Calculated properties

PBEsol ΔSCF on r2SCAN geometries gives the $\mathrm{Va_{O}}$–$\mathrm{Va_{O}}$ center in monoclinic IGZO (P2/m) (Ga and Zn ordered in rows, charge 0, on the O site with 2 Ga at 1.88 to 2.15 Å and 2 Zn at 1.97 Å, atom: Zn with 4 O at 2.01 to 2.26 Å, 1.7 Å from the defect) (remark: such values missed their lab check, which had only other elements) a core-level Zn 2p binding-energy shift (relative to the perfect crystal) of 0.21 eV. HSE06 ΔSCF on r2SCAN geometries gives a Zn atom (neighbours O at 1.84, 1.89 and 1.97 Å; nearest metal Zn at 2.80 Å; 2.35 Å from the defect) at an O vacancy (charge +2; the missing O was bonded to 2 In and 1 Zn; nearest metals In at 2.3 Å, Zn at 2.3 Å, In at 2.7 Å, Zn at 2.8 Å and Zn at 2.9 Å) in amorphous ternary oxide containing indium and zinc in a mole ratio of 1 to 3 (remark: not checked against measurements; a learned potential made the glass; without the cell's charged background, about 0.2 eV higher per unit of positive charge) a core-level Zn 2p binding-energy shift (relative to its element's mean in the defect-free film) of 0.70 eV. r2SCAN ΔSCF predicts that a metal with a share of the trapped electrons at interstitial H (charge -1; with two electrons trapped on metals) in amorphous In-Ga-Zn oxide (In:Ga:Zn = 5:1:3) (remark: not checked against measurements; a learned potential made the glass; without the cell's charged background, about 0.2 eV higher per unit of positive charge; most sites may ionize in a larger cell; most sites include a lasting rearrangement of the glass; most sites are probably less stable than at charge +1) has a core-level Zn 2p binding-energy shift (relative to its element's mean in the defect-free film, mean over 5 sites where that is Zn) of 0.00 eV, a core-level Zn 2p binding-energy shift (relative to its element's mean in the defect-free film, lowest of 5 sites where that is Zn) of -0.09 eV and a core-level Zn 2p binding-energy shift (relative to its element's mean in the defect-free film, highest of 5 sites where that is Zn) of 0.12 eV. HSE06 ΔSCF on r2SCAN geometries predicts that a Zn atom (with a share of the trapped electrons; neighbours O at 1.94, 1.98 and 2.00 Å; nearest metal Zn at 2.50 Å; 1.76 Å from the defect) at an O vacancy holding one H (charge -1; as H on metal; the missing O was bonded to 4 Zn; nearest metals Zn at 1.6 Å, Zn at 1.8 Å, Zn at 1.9 Å, Zn at 2.1 Å and Zn at 2.9 Å) in amorphous Ga-Zn oxide (Ga:Zn = 1:2) (remark: not checked against measurements; a learned potential made the glass; it may ionize in a larger cell; metals trap two of the electrons, and in HSE06 such forms are almost never as stable as charge +1; without the cell's charged background, about 0.2 eV higher per unit of positive charge) has a core-level Zn 2p binding-energy shift (relative to its element's mean in the defect-free film) of -0.71 eV. r2SCAN ΔSCF predicts that a Zn atom (neighbours O at 1.93, 1.94, 1.97 and 2.07 Å; nearest metal Zn at 2.87 Å; 2.25 Å from the defect) at interstitial H (charge +1; as a hydroxyl; nearest metals Zn at 2.2 Å, Zn at 2.5 Å, Zn at 2.5 Å, In at 2.7 Å and Zn at 3.1 Å) in amorphous indium gallium zinc oxide with an atomic ratio of In:Ga:Zn = 1:1:2 (remark: not checked against measurements; a learned potential made the glass; without the cell's charged background, about 0.2 eV higher per unit of positive charge) has a core-level Zn 2p binding-energy shift (relative to its element's mean in the defect-free film) of -0.15 eV. r2SCAN ΔSCF gives a Zn atom (with a share of the trapped electrons; neighbours O at 1.98, 2.01 and 2.09 Å; nearest metal Zn at 2.57 Å; 4.43 Å from the defect) at interstitial H (charge -1; as a hydroxyl; nearest metals Zn at 2.5 Å, Zn at 2.5 Å, Zn at 2.5 Å, Zn at 2.6 Å and Zn at 3.1 Å) in amorphous indium gallium zinc oxide with an atomic ratio of In:Ga:Zn = 1:1:4 (remark: not checked against measurements; a learned potential made the glass; metals trap two of the electrons, and in HSE06 such forms are almost never as stable as charge +1; without the cell's charged background, about 0.2 eV higher per unit of positive charge) a core-level Zn 2p binding-energy shift (relative to its element's mean in the defect-free film) of 0.06 eV. LAK ΔSCF on r2SCAN geometries predicts that a Zn atom (neighbours O at 1.92, 2.00, 2.10, 2.14 and 2.21 Å; nearest metal Ga at 2.97 Å) in amorphous indium gallium zinc oxide with an atomic ratio of In:Ga:Zn = 3:1:2 (defect-free, quenched sample 1) (remark: not checked against measurements; a learned potential made the glass) has a core-level Zn 2p binding-energy shift (relative to its element's mean in the defect-free film) of -0.37 eV. r2SCAN ΔSCF gives a Zn atom (neighbours O at 1.94, 2.01, 2.06, 2.10 and 2.22 Å; nearest metal Zn at 2.79 Å; 2.58 Å from the defect) at interstitial H (charge +1; as a hydroxyl; nearest metals Ga at 2.5 Å, Zn at 2.6 Å, Ga at 2.8 Å, Ga at 3.4 Å and Zn at 3.5 Å) in amorphous ternary oxide containing gallium and zinc in a mole ratio of 5 to 1 (remark: not checked against measurements; a learned potential made the glass; includes a lasting rearrangement of the glass; without the cell's charged background, about 0.2 eV higher per unit of positive charge) a core-level Zn 2p binding-energy shift (relative to its element's mean in the defect-free film) of -0.21 eV. HSE06 ΔSCF on r2SCAN geometries gives a Zn atom (neighbours O at 1.91, 1.97 and 2.08 Å; H at 1.61 Å; nearest metal Zn at 3.03 Å; 1.61 Å from the defect) at an O vacancy holding one H (charge -1; as H on metal; the missing O was bonded to 2 In and 1 Zn; nearest metals Zn at 1.8 Å, In at 2.1 Å, In at 2.3 Å, In at 3.3 Å and In at 3.4 Å) in amorphous indium gallium zinc oxide with an atomic ratio of In:Ga:Zn = 2:1:3 (remark: not checked against measurements; a learned potential made the glass; metals trap two of the electrons, and in HSE06 such forms are almost never as stable as charge +1; includes a lasting rearrangement of the glass; without the cell's charged background, about 0.2 eV higher per unit of positive charge) a core-level Zn 2p binding-energy shift (relative to its element's mean in the defect-free film) of 0.40 eV. LAK ΔSCF on r2SCAN geometries gives a Zn atom (neighbours O at 2.00, 2.02, 2.03 and 2.47 Å; H at 1.66 Å; nearest metal Zn at 3.00 Å; 1.66 Å from the defect) at interstitial H (charge -1; as H on metal; nearest metals Zn at 1.7 Å, In at 2.0 Å, Zn at 2.4 Å, Ga at 3.2 Å and In at 3.2 Å) in amorphous indium gallium zinc oxide with an atomic ratio of In:Ga:Zn = 4:2:3 (remark: not checked against measurements; a learned potential made the glass; usually not the lowest form at this charge; without the cell's charged background, about 0.2 eV higher per unit of positive charge) a core-level Zn 2p binding-energy shift (relative to its element's mean in the defect-free film) of -0.19 eV. HSE06 ΔSCF gives a Zn atom (bonded to 4 O at 1.96 to 2.00 Å and 1 Ag at 2.59 Å; bonded to the added Ag; 2.7 Å into the amorphous In3GaZn2O8 from the interface) at interstitial Ag (charge +1; 0.5 Å into the amorphous In3GaZn2O8 from the interface) in a stack of amorphous HfO$_2$ on an amorphous In$_3$GaZn$_2$O$_8$ substrate (remark: atoms' shifts narrowly missed their lab check; one small model of the interface; includes a wider rearrangement of the stack; atoms move off their sites) a core-level Zn 2p binding-energy shift (relative to the mean line inside the amorphous In3GaZn2O8 without the defect) of 0.41 eV. r2SCAN ΔSCF gives a Zn atom (neighbours O at 1.83, 1.92 and 2.06 Å; nearest metal Zn at 2.81 Å) in amorphous ternary oxide containing gallium and zinc in a mole ratio of 1 to 5 (defect-free, quenched sample 1) (remark: not checked against measurements; a learned potential made the glass) a core-level Zn 2p binding-energy shift (relative to its element's mean in the defect-free film) of 0.88 eV.